Computed values

Formula; Space group; System; Theory; Atomic volume [Å^3/atom]
InBP2; R3m; -1.2% biaxial strain in the (0001) plane; DFT (PBE); 18
Au2Cl3; R-3c; -; PET-OMAD-S (machine-learned potential); 22